First-principles data

- PaSeBr<sub>2</sub> [No. 11]: r²SCAN+rVV10 Pa-projected spin moment magnitude from a calculation with spin-orbit coupling 0.86 μB
- Tl2AgU2Se6 [C2/m]: r²SCAN+rVV10 U-projected spin moment magnitude from a calculation with spin-orbit coupling 1.55 μB
- MnIr<sub>2</sub>Al<sub>3</sub> [No. 123]: r2SCAN Mn-projected spin moment magnitude from a calculation with spin-orbit coupling 3.04 μB
- Ta<sub>2</sub>CoB<sub>2</sub> [No. 127]: r2SCAN Co-projected spin moment magnitude from a calculation with spin-orbit coupling 1.63 μB
- LiHgPuO5 [C2/c]: r2SCAN Pu-projected spin moment magnitude from a calculation with spin-orbit coupling 0.95 μB
- Pa<sub>8</sub>TiS<sub>17</sub> [No. 12]: r2SCAN Ti-projected spin moment magnitude from a calculation with spin-orbit coupling 0.83 μB, total m<sub>s</sub> (with SOC) 9.19 μB per formula unit
- HgRhF<sub>6</sub> [No. 148]: r2SCAN Rh-projected spin moment magnitude from a calculation with spin-orbit coupling 0.57 μB
- MnPt<sub>6</sub>Cu<sub>5</sub> [No. 10]: r2SCAN Mn-projected spin moment magnitude from a calculation with spin-orbit coupling 3.90 μB
- AlB2-type UB<sub>2</sub>: r2SCAN U-projected spin moment magnitude from a calculation with spin-orbit coupling 0.87 μB, total m<sub>s</sub> (with SOC) 1.04 μB per formula unit
- Ta<sub>6</sub>WFe<sub>5</sub> [No. 65]: r2SCAN Ta-projected spin moment magnitude from a calculation with spin-orbit coupling 0.29 μB, Fe-projected spin moment magnitude from a calculation with spin-orbit coupling 1.59 μB, total m<sub>s</sub> (with SOC) 4.47 μB per formula unit
- Ca<sub>2</sub>MnIr<sub>3</sub>Ga<sub>4</sub> [No. 115]: r2SCAN Mn-projected spin moment magnitude from a calculation with spin-orbit coupling 3.79 μB
- CuPu<sub>3</sub>S<sub>6</sub> [No. 36]: r2SCAN Cu-projected spin moment magnitude from a calculation with spin-orbit coupling 0.13 μB, Pu-projected spin moment magnitude from a calculation with spin-orbit coupling 4.11 μB, total m<sub>s</sub> (with SOC) 12.55 μB per formula unit
- RbTl<sub>2</sub>NpF<sub>8</sub> [No. 119]: r²SCAN+U Np-projected spin moment magnitude from a calculation with spin-orbit coupling 1.72 μB, total m<sub>s</sub> (with SOC) 1.89 μB per formula unit
- Fr<sub>2</sub>CuMnCl<sub>6</sub> [No. 139]: r²SCAN+U+rVV10 Cu-projected spin moment magnitude from a calculation with spin-orbit coupling 0.50 μB, Mn-projected spin moment magnitude from a calculation with spin-orbit coupling 4.30 μB, total m<sub>s</sub> (with SOC) 4.00 μB per formula unit
- monoclinic MnSb2S4 [C2/m]: r²SCAN+rVV10 Mn-projected spin moment magnitude from a calculation with spin-orbit coupling 4.28 μB
- RbHgBeF<sub>6</sub> [No. 5]: r2SCAN Hg-projected spin moment magnitude from a calculation with spin-orbit coupling 0.29 μB